an isolated slab with 8 metal-atom layers built from bulk ferroelectric Pca21 HfO2 in the (101) orientation (polar axis c, with 3 × (O added as a peroxide) on each face per 36 Å² cell) was studied in r2SCAN+rVV10 (remark: not checked against measurements), where its vacuum level difference between the polar faces (positive minus negative) equals -2.18 eV.